Within r²SCAN, the (110) surface plane of ordered Sc0.5Al0.5N [Pmc21] is found to have a γ_surf of 1.72 J m⁻².
The (031) surface of NbV3C2 [Imma] was studied in r²SCAN, where its γ_surf equals 2.85 J m⁻².